Computed values

Compound; Symmetry; Theory; Result
hexagonal ordered W0.25Mo0.75N; P-6m2; r²SCAN; electronic density of states near the Fermi level (within about 0.2 eV) 0.339 states/eV per atom
rhombohedral PbGeSSe; R3m; B3LYP; theoretical VBM–CBM gap 1.00 eV